Computed values

β-Ga2O3 (space group C2/m), N on O's site, charge +2, spin 1/2, on the O site with 3 Ga at a mean 1.91 Å, about C1 symmetry, nucleus: Ga with 5 O at 1.92 to 2.09 Å and 1 N at 2.10 Å, 2.1 Å from the atom with the most spin; PBEsol on HSE06 geometries; quadrupole coupling eQVzz/h of ⁶⁹Ga -6.64 MHz; net spin on the atom (in its Voronoi cell) 0.001 electrons
GaN (gallium nitride), complex of F in an interstitial position and F in an interstitial position (F_i–F_i), charge -1, spin 1/2, about Cs symmetry, nucleus: Ga with 4 N at 1.92 to 1.95 Å, 4.02 Å from the atom with the most spin, mean of 2 alike; DD-PBE0 on HSE06 geometries; quadrupole coupling eQVzz/h of ⁶⁹Ga -4.64 MHz; net spin on the atom (in its Voronoi cell) 0.002 electrons
InGaZnO4 (indium gallium zinc oxide) (space group P2/m), Zn vacancy (V_Zn), Ga and Zn ordered in rows, charge +1, spin 1/2, about C1 symmetry, nucleus: Ga with 5 O at 1.86 to 2.07 Å, 2.88 Å from the atom with the most spin; HSE06 (remark: the state is in doubt); quadrupole coupling eQVzz/h of ⁶⁹Ga 31.0 MHz; field-gradient asymmetry η 0.45; net spin on the atom (in its Voronoi cell) -0.001 electrons; net s spin on the atom (in its PAW sphere) -0.002 electrons; net p spin on the atom (in its PAW sphere) -0.003 electrons; net d spin on the atom (in its PAW sphere) 0.001 electrons